trigonal Sn2AuPd (P-3m1, #164) | r²SCAN | density of states N(E) averaged over approximately EF ± 0.2 eV 0.324 states/eV per atom | mean Fermi velocity ⟨vF⟩ 10.19 10⁵ m/s
SnTiO2Se (Pmm2), on the lattice of SnTiO2S | LDA | density of states N(E) averaged over approximately EF ± 0.2 eV 0.062 states/eV per atom
cubic BaPbO3 (Pm-3m) | LDA (remark: doubtful) | density of states N(E) averaged over approximately EF ± 0.2 eV 0.102 states/eV per atom
orthorhombic Al3CuNiRu3 (Amm2, #38), (001) biaxial strain, ε = +1% | PBEsol | density of states N(E) averaged over approximately EF ± 0.2 eV 0.951 states/eV per atom | strain energy per atom 3.178 meV per atom | average of the two in-plane principal stresses (tension taken as positive) 3.856 GPa